| Crystal | Space group | Case | Theory | Remark | Result |
|---|---|---|---|---|---|
| baddeleyite-type HfO2 | - | tantalum–hydrogen complex (Ta_Hf–H_i), spin magnetic moments of 0 and 1 μB in charge states +2 and +1, respectively, metastable in charge state +1 | r2SCAN + one-dimensional multiphonon theory with HSE06 coupling | one charge is never the lowest (negative U); the pair isn't bound at some charges; from an extrapolated curve; near or past the s-wave limit, so it only shows fast capture; such values missed their lab check badly, and real capture can be far faster | direct multiphonon capture cross-section at 300 K (electron capture at charge +2) 9.8e-13 cm² |
| HF-induced splitting of GeF3-OGe(OH)3 (GeO2 model cluster) at its Ge–O bond with H3O⁺ as co-reactant under aqueous conditions | - | 3 additional explicit water molecules, 1 M preassociated etchant, associative pathway | ωB97M-V/C-PCM//B3LYP-D4 | this method missed its lab check | Gibbs energy barrier at 25 °C (largest rise from the reactants or any minimum reached first) 48.5 kJ/mol; log10 of the Eyring rate per bond in s⁻¹ (25 °C, 1 mol/L of preassociated etchant) 4.3 |
| SiF3N(CH3)2 on a C54 TiSi2(131) surface terminated by both Si and Ti atoms (indexed with a < b < c) | - | - | r2SCAN+rVV10//rev-vdW-DF2 | the same calculation in rev-vdW-DF2 missed its lab check on binding energies | harmonic free energy of adsorption at 10 Pa (200 °C) 0.15 eV |
| aqueous [Hf(C5H9NO2)(OH)4(H2O)] | - | octahedral, singlet, ligand bound by 1 carboxyl O, protonated at amine N; ligand, in any protonation state: L-prolinate | B3LYP-D4/C-PCM with no outer waters | - | bond length from Hf to the ligand's carboxyl O 2.277 Å; shortest bond length from Hf to hydroxide 2.034 Å; longest bond length from Hf to hydroxide 2.047 Å; bond length from Hf to water 2.370 Å |
| gaseous SnCl3(NSi2H6) | - | name: trichloro(disilylamido)tin | CCSD(T)//ωB97X-D3(BJ) | not checked against measurements; the ion is at best metastable | adiabatic ionization energy 9.46 eV |
| the second transition state in the aqueous cleavage of the Si-Ge bond of Si(OH)3-Ge(SiH3)3 (a cluster model of SiGe) by water | - | 3 further explicit waters, in pure water, associative path; at this point: Si-Ge breaks and H transfer | B3LYP-D4/C-PCM | - | Si-Ge distance (bond to the leaving group) 2.606 Å; magnitude of the imaginary frequency 431 cm-1 |
| amorphous oxide with a metal composition of In:Ga:Zn = 2:3:1 | - | In atom (bonded to 6 O; 3.41 Å from the defect) at an O vacancy holding two H (charge 0; as two H on metals; the missing O was bonded to 2 In and 2 Ga; nearest metals Ga at 2.2 Å, In at 2.3 Å, In at 2.4 Å, Ga at 2.5 Å and In at 3.4 Å) | DFT (r2SCAN) | such values missed their lab check, which had only other elements; a learned potential made the glass | quadrupole coupling C_Q of ¹¹⁵In -188 MHz; field-gradient asymmetry η 0.83 |
| a-InGaO (In:Ga = 1:2) | - | Ga atom (bonded to 5 O at 1.91 to 2.13 Å), non-defective cell, melt-quench realization 7 | DFT (r2SCAN) | such values missed their lab check; a learned potential made the glass; the sign means little, as η is near 1 | quadrupole coupling C_Q of ⁷¹Ga 15.8 MHz; field-gradient asymmetry η 0.91 |
| isolated Pt adatom at a close-packed step edge of Ag(100) | - | - | DFT (PBEsol) | the adatom is metastable, as it's lower once it enters or rearranges the surface | energy at the step's foot relative to the terrace -0.426 eV |
| amorphous oxide with a metal composition of In:Ga:Zn = 3:2:1 | - | metal with a share of the trapped electrons at interstitial H (charge -1; with two electrons trapped on metals) | LAK on r2SCAN geometries | such values missed their lab check, which had only other elements; a learned potential made the glass; most sites may ionize in a larger cell; some sites include a lasting rearrangement of the glass; most sites are probably less stable than at charge +1 | size of the quadrupole coupling C_Q of ¹¹⁵In (mean over the 11 sites where it's bonded to 5 O) 211 MHz |
| reaction of NbF4I with HI to form NbF3I2 and HF in the gas phase | - | - | PW6B95-D3(BJ)//ωB97X-D3(BJ) | the same calculation in ωB97M-V missed its lab check on activation energies | activation enthalpy at 298 K (from separated reactants, singlet path) 37.1 kJ/mol |
| amorphous oxide with a metal composition of In:Ga:Zn = 1:1:2 | - | O atom (bonded to 1 In and 2 Zn; 2.64 Å from the defect) at interstitial H (charge -1; as H on metal; nearest metals Ga at 1.7 Å, In at 1.9 Å, Zn at 2.8 Å, Zn at 2.9 Å and Zn at 3.2 Å) | DFT (r2SCAN) | such values missed their lab check; a learned potential made the glass; usually not the lowest form at this charge | quadrupole coupling C_Q of ¹⁷O 4.13 MHz; field-gradient asymmetry η 0.28 |
| anatase-type TiO2–SiO2 superlattice with (100) stacking | - | 3 and 1 cation planes in turn, stress-free, space group Pmma, the ideal anatase cell's axes | DFT (PBEsol) | not checked against measurements | lattice constant a 3.692 Å; lattice constant b 3.724 Å; lattice constant c 9.304 Å; volume per formula unit 31.98 Å³ |
| oxygen vacancy in 1:1:1 amorphous In-Sn-Zn oxide (In:Sn:Zn cation ratio) | - | site average | DFT (r2SCAN) | a learned potential made the glass; probably too shallow; leaves out levels buried in the valence band, so may be too shallow; some of its traps are shallow in r2SCAN, and may ionise in a larger cell | filled Kohn-Sham defect level relative to the conduction band minimum (charge 0) -0.35 eV |
| abstraction reaction SiCl4 + GeH3 → SiCl3 + GeH3Cl in the gas phase | - | - | PW6B95-D3(BJ)//ωB97X-D3(BJ) | the same calculation in ωB97M-V missed its lab check on activation energies | activation enthalpy at 298 K (from separated reactants, doublet path) 67.5 kJ/mol |
| C | Fd-3m, no. 227 | aluminum–vacancy complex (AlC–VC), charge -2, spin 1/2, about C2h symmetry, nucleus: C with 4 C at 1.53 to 1.55 Å, 2.45 Å from the atom with the most spin, mean of 4 alike | hybrid DFT (HSE06) | - | isotropic ¹³C hyperfine coupling a 7.26 MHz; axial ¹³C hyperfine coupling b (A∥ = a + 2b) 1.77 MHz; net spin on the atom (in its Voronoi cell) 0.011 electrons; net s spin on the atom (in its PAW sphere) 0.001 electrons; net p spin on the atom (in its PAW sphere) 0.008 electrons |